aqueous Si-O scission with HF2⁻ as the etching species (Si(OH)2F-OSi(OH)3 cluster for SiO2), 1 M etchant, 2 more waters treated explicitly, associative channel by LC-ωPBE-D3(BJ)/SMD//B3LYP-D4 (remark: this method missed its lab check) => Gibbs free energy of association of the separated reactants into the reactant complex at 25 °C -9.1 kJ mol⁻¹, Gibbs free energy of the first transition state (Si-F bond formation) relative to the separated reactants at 25 °C 21.3 kJ mol⁻¹, ΔG(INT) vs. separated reactants (adduct, 25 °C) 6.3 kJ mol⁻¹, Gibbs free energy of TS2 (Si–O bond cleavage with H transfer) relative to the separated reactants at 25 °C 33.5 kJ mol⁻¹, ΔG of the product complex vs. separated reactants (25 °C) -7.3 kJ mol⁻¹
aqueous Si–Si bond cleavage in Si(SiH3)2F-SiH3 (a cluster model of silicon) by H2O with the assistance of H3PO4, 1 M etchant, 3 more waters treated explicitly, associative channel by ωB97M-V/C-PCM//B3LYP-D4 (remark: this method missed its lab check) => Gibbs free energy of association of the separated reactants into the reactant complex at 25 °C 17.9 kJ mol⁻¹, ΔG(separated reactants → TS1) for Si-O formation with 2 H transfers at 25 °C 101.4 kJ mol⁻¹, relative free energy ΔG of the adduct IM1 at 25 °C (separated reactants taken as zero) 72.6 kJ mol⁻¹, ΔG‡ of TS2 (Si–Si scission, 25 °C) measured from the separated reactants 116.9 kJ mol⁻¹, second-intermediate free energy referenced to the free reactants (bond broken, entering group bonded to the centre, 25 °C) 117.0 kJ mol⁻¹, ΔG(separated reactants → TS3) at 25 °C with 2 H transfers in TS3 115.7 kJ mol⁻¹
wet-etch step in which H3PO4 in water breaks the Nb-O bond of the Nb2O5 cluster model NbO(OH)2-ONbO(OH)2, 3 additional explicit H₂O, etchant at 1 mol L⁻¹, path starting with binding of the new group at the metal center by LC-ωPBE-D3(BJ)/SMD//B3LYP-D4 (remark: this method missed its lab check; includes the metal's uptake of water; the metal may hold too few waters; forms with a further bridge, which can be much lower, were left out) => Gibbs free energy of association of the separated reactants into the reactant complex at 25 °C -25.4 kJ mol⁻¹, Gibbs free energy of the first transition state (Nb-O bond formation) relative to the separated reactants at 25 °C -17.2 kJ mol⁻¹, Gibbs energy with respect to the infinitely separated reactants of the intermediate with the bond intact and a new group other than water coordinated to the metal at 25 °C -60.9 kJ mol⁻¹, free energy of the second transition state (Nb–O bond breaking) relative to the isolated reactants at 25 °C -24.6 kJ mol⁻¹, ΔG of the product complex vs. separated reactants (25 °C) -39.5 kJ mol⁻¹
Si–O bond cleavage by aqueous F⁻ in the low-k organosilicate cluster model Si(CH3)(OH)2-OSiH3, 1 M etchant, 4 more waters treated explicitly, associative channel by r2SCAN-D4/SMD//B3LYP-D4 (remark: this method missed its lab check) => Gibbs free energy of association of the separated reactants into the reactant complex at 25 °C 4.8 kJ mol⁻¹, Gibbs free energy of the first transition state (Si-F bond formation) relative to the separated reactants at 25 °C 39.1 kJ mol⁻¹, ΔG(INT) vs. separated reactants (adduct, 25 °C) 36.6 kJ mol⁻¹, free energy of the second transition state (Si–O bond breaking) relative to the isolated reactants at 25 °C 53.8 kJ mol⁻¹, ΔG of the product complex vs. separated reactants (25 °C) 13.6 kJ mol⁻¹
the aqueous cleavage of the Si-N bond of Si(NHSiH3)(NH2)2-NHSiH3 (a cluster model of silicon nitride) by HF2⁻ with NH4⁺, 3 further explicit waters, etchant at 1 mol/L, its parts already together, associative path by LC-ωPBE-D3(BJ)/SMD//B3LYP-D4 (remark: this method missed its lab check) => Gibbs free energy of association of the separated reactants into the reactant complex at 25 °C 7.8 kJ mol⁻¹, Gibbs free energy of the first transition state (Si-F bond formation) relative to the separated reactants at 25 °C 15.9 kJ mol⁻¹, relative free energy ΔG of the adduct IM1 at 25 °C (separated reactants taken as zero) -45.3 kJ mol⁻¹, ΔG‡(TS2, H transfer) measured from the separated reactants at 25 °C -27.0 kJ mol⁻¹, ΔG(separated reactants → adduct Int2) at 25 °C -30.8 kJ mol⁻¹, ΔG‡ for Si-F bond formation via TS3 measured from the separated reactants at 25 °C -2.0 kJ mol⁻¹
aqueous Al-As scission with OH⁻ as the etching species (Al(OH)2(H2O)-AsH2 cluster for AlAs), 3 extra explicit H2O, [etchant] = 1 M, hydrolysis pathway by ωB97M-V/C-PCM//B3LYP-D4 (remark: this method missed its lab check; includes the metal's uptake of water; the metal may hold too few waters) => Gibbs free energy of association of the separated reactants into the reactant complex at 25 °C -84.3 kJ mol⁻¹, Gibbs energy of the first transition state relative to the separated reactants, Al-As breaks, 25 °C -63.4 kJ mol⁻¹, ΔG(INT) relative to reactants at infinite separation, bond broken, no new group other than water on the metal, 25 °C -81.2 kJ mol⁻¹, ΔG of the product complex vs. separated reactants (25 °C) -139.6 kJ mol⁻¹
wet-etch step in which aqueous F⁻ breaks the Ge-O bond of Ge(OH)3-OSiH3 (cluster model for SiGe oxide), 1 M etchant, 2 more waters treated explicitly, associative channel by PBE0-D3(BJ)/SMD//B3LYP-D4 (remark: this method missed its lab check) => Gibbs free energy of association of the separated reactants into the reactant complex at 25 °C -1.6 kJ mol⁻¹, Gibbs free energy of the first transition state (Ge-F bond formation) relative to the separated reactants at 25 °C 12.3 kJ mol⁻¹, ΔG(INT) vs. separated reactants (adduct, 25 °C) -5.3 kJ mol⁻¹, free energy of the second transition state (Ge–O bond breaking) relative to the isolated reactants at 25 °C 41.7 kJ mol⁻¹, ΔG of the product complex vs. separated reactants (25 °C) 6.0 kJ mol⁻¹
aqueous oxidation of the Ge-Ge bond of Ge(OH)2-Ge on an edge of a ten-atom cage cut from germanium and capped with H, as on a (100) face (a cluster model of germanium) by H2O2, extra explicit H2O: 3, etchant: 1 mol/L, mechanism: one-step oxidation by LC-ωPBE-D3(BJ)/SMD//B3LYP-D4 (remark: this method missed its lab check) => Gibbs free energy of association of the separated reactants into the reactant complex at 25 °C 10.7 kJ mol⁻¹, relative Gibbs energy of the TS referenced to separated reactants (2 Ge-O bonds formed, Ge-Ge bond broken, O-O bond broken, 25 °C) 150.1 kJ mol⁻¹, ΔG of the product complex vs. separated reactants (25 °C) -353.8 kJ mol⁻¹
cleavage of the Si-N bond in Si(NH2)(OH)2-N(SiH3)2 (Si3N4 cluster model) by aqueous F⁻ in the presence of NH4⁺, extra explicit H2O: 3, etchant: 1 mol/L, preassociated, mechanism: associative by ωB97M-V/C-PCM//B3LYP-D4 (remark: this method missed its lab check) => Gibbs free energy of association of the separated reactants into the reactant complex at 25 °C 24.6 kJ mol⁻¹, Gibbs energy of activation for TS1 measured from the separated reactants (Si-F formation and H transfer, 25 °C) 58.0 kJ mol⁻¹, relative free energy ΔG of the adduct IM1 at 25 °C (separated reactants taken as zero) 3.8 kJ mol⁻¹, relative Gibbs energy of TS2 (Si-O formation and H transfer, 25 °C, separated reactants = 0) 35.9 kJ mol⁻¹, ΔG(separated reactants → adduct Int2) at 25 °C 12.1 kJ mol⁻¹, free energy of the H-transfer transition state TS3 relative to the isolated reactants at 25 °C 36.7 kJ mol⁻¹
Si-H bond oxidation by H2O2 in aqueous solution (Si cluster model SiH(SiH3)2-H), with 2 extra water molecules treated explicitly, 1 mol L⁻¹ etchant, oxidation via a multistep mechanism by r2SCAN-D4/SMD//B3LYP-D4 (remark: this method missed its lab check) => Gibbs free energy of association of the separated reactants into the reactant complex at 25 °C 29.2 kJ mol⁻¹, Gibbs free energy of the first transition state (Si-O bond formation) relative to the separated reactants at 25 °C 113.1 kJ mol⁻¹, ΔG(INT) vs. separated reactants (adduct, 25 °C) 104.4 kJ mol⁻¹, free energy of the second transition state (formation of the H-O bond with cleavage of the Si-H and O-O bonds) with respect to the isolated reactants at 25 °C 105.4 kJ mol⁻¹, ΔG of the product complex vs. separated reactants (25 °C) -389.1 kJ mol⁻¹
aqueous cleavage of the Si-O bond of Si(OH)3-OPO(OH)2 (a cluster model of phosphosilicate glass) by HF with H3PO4, extra explicit H2O: 3, etchant: 1 mol/L, preassociated, mechanism: associative by ωB97M-V/SMD//B3LYP-D4 (remark: this method missed its lab check) => Gibbs free energy of association of the separated reactants into the reactant complex at 25 °C -5.4 kJ mol⁻¹, ΔG(separated reactants → TS1) for Si-F formation with 2 H transfers at 25 °C 38.1 kJ mol⁻¹, ΔG(INT) vs. separated reactants (adduct, 25 °C) -7.0 kJ mol⁻¹, free energy of the second transition state (Si–O bond breaking) relative to the isolated reactants at 25 °C -2.5 kJ mol⁻¹, ΔG of the product complex vs. separated reactants (25 °C) -25.2 kJ mol⁻¹
wet-etch step in which HF in water breaks the Al-N bond of the AlN cluster model Al(NH2)2(NH3)-NHAl(NH2)2(NH3), 3 additional explicit H₂O, etchant at 1 mol L⁻¹, path starting with binding of the new group at the metal center by LC-ωPBE-D3(BJ)/SMD//B3LYP-D4 (remark: this method missed its lab check; includes the metal's uptake of water; the metal may hold too few waters; forms with a further bridge, which can be much lower, were left out) => Gibbs free energy of association of the separated reactants into the reactant complex at 25 °C -268.4 kJ mol⁻¹, Gibbs free energy of the first transition state (Al-F bond formation) relative to the separated reactants at 25 °C -221.6 kJ mol⁻¹, Gibbs energy with respect to the infinitely separated reactants of the intermediate with the bond intact and a new group other than water coordinated to the metal at 25 °C -268.0 kJ mol⁻¹, free energy of the second transition state (Al–N bond breaking) relative to the isolated reactants at 25 °C -218.5 kJ mol⁻¹, ΔG of the product complex vs. separated reactants (25 °C) -277.5 kJ mol⁻¹
the aqueous cleavage of the Ge-O bond of Ge(OGeH3)2(OH)-OGeH3 (a cluster model of GeO2) by acid hydrolysis with H3O⁺, 3 further explicit waters, etchant at 1 mol/L, associative path by PBE0-D3(BJ)/SMD//B3LYP-D4 (remark: this method missed its lab check; probably too high, as the hydronium must stay beside the bond) => Gibbs free energy of association of the separated reactants into the reactant complex at 25 °C 11.1 kJ mol⁻¹, Gibbs energy of activation for TS1 measured from the separated reactants (Ge-O formation and H transfer, 25 °C) 42.7 kJ mol⁻¹, relative free energy ΔG of the adduct IM1 at 25 °C (separated reactants taken as zero) 39.2 kJ mol⁻¹, ΔG(separated reactants → adduct Int2) at 25 °C 40.5 kJ mol⁻¹, ΔG(separated reactants → adduct IM3) at 25 °C 51.8 kJ mol⁻¹, ΔG of adduct intermediate IM4 with respect to the separate reactants at 25 °C 45.4 kJ mol⁻¹
Si–O bond cleavage in the silicon oxynitride cluster model Si(NH2)2(OH)-OSiH3 by H2F3⁻ in aqueous solution, 1 M etchant, 3 more waters treated explicitly, associative channel by PBE0-D3(BJ)/SMD//B3LYP-D4 (remark: this method missed its lab check) => Gibbs free energy of association of the separated reactants into the reactant complex at 25 °C -1.1 kJ mol⁻¹, Gibbs free energy of the first transition state (Si-F bond formation) relative to the separated reactants at 25 °C 31.4 kJ mol⁻¹, relative free energy ΔG of the adduct IM1 at 25 °C (separated reactants taken as zero) -36.5 kJ mol⁻¹, ΔG‡(TS2, H transfer) measured from the separated reactants at 25 °C -11.3 kJ mol⁻¹, ΔG(separated reactants → adduct Int2) at 25 °C -32.4 kJ mol⁻¹, ΔG‡ for Si-F bond formation via TS3 measured from the separated reactants at 25 °C -6.9 kJ mol⁻¹
Ge(OH)3-SiH3 + H2SO5 reaction in water (Ge–Si bond oxidation, cluster model of SiGe), 3 additional explicit water molecules, 1 M preassociated etchant, stepwise oxidation by ωB97M-V/C-PCM//B3LYP-D4 (remark: this method missed its lab check) => Gibbs free energy of association of the separated reactants into the reactant complex at 25 °C 3.7 kJ mol⁻¹, Gibbs energy of the first transition state relative to the separated reactants (Si-O forms, Ge-Si breaks and 2 H transfers, 25 °C) 74.4 kJ/mol, ΔG(intermediate) vs. separated reactants (bond broken, site left vacant, 25 °C) -48.4 kJ mol⁻¹, Gibbs energy of the second transition state relative to the separated reactants (Ge-O forms, O-O breaks and 2 H transfers, 25 °C) 24.9 kJ/mol, ΔG of the product complex vs. separated reactants (25 °C) -437.1 kJ mol⁻¹
aqueous cleavage of the Si-H bond of SiH-H on an edge of a ten-atom cage cut from silicon and capped with H, as on a (100) face (a cluster model of silicon) by F⁻ with NH4⁺, microsolvated by 3 additional H2O, c(preassociated etchant) = 1 mol/L, direct path without an adduct by LC-ωPBE-D3(BJ)/SMD//B3LYP-D4 (remark: this method missed its lab check) => Gibbs free energy of association of the separated reactants into the reactant complex at 25 °C 24.9 kJ mol⁻¹, free energy barrier measured from the isolated reactants at 25 °C for forming Si–F and breaking Si–H with H transfer 100.2 kJ mol⁻¹, ΔG of the product complex vs. separated reactants (25 °C) -3.1 kJ mol⁻¹
acid-assisted hydrolytic rupture of the Si–Br bond in Si(SiH3)3–Br (a cluster mimicking halogen-etched silicon) by the H3O⁺ ion in aqueous media, 1 extra explicit H2O, 1 M etchant, associative mechanism by LC-ωPBE-D3(BJ)/SMD//B3LYP-D4 (remark: this method missed its lab check; with so few waters the separated reactants lie too high, so the etchant seems too reactive) => Gibbs free energy of association of the separated reactants into the reactant complex at 25 °C 37.6 kJ mol⁻¹, ΔG(INT) vs. separated reactants (adduct, 25 °C) 83.3 kJ mol⁻¹, ΔG of the product complex vs. separated reactants (25 °C) 84.1 kJ mol⁻¹